compound; symmetry; system; theory; density of states within about 0.4 eV of the Fermi level [states/eV per atom]
Ge₂SiC; #115; neutral antisite Ge on the Si sublattice, calculated in a cell of 32 atoms; GFN1-xTB (tight binding); 0.139